First-principles data

| crystal | symmetry | functional | remark | E_form [eV per atom] |
|---|---|---|---|---|
| barium magnesium silver phosphide BaMgAg5P2 | P4/mmm | optPBE-vdW | doubtful: it includes the strain energy of another functional's geometry | -0.30 |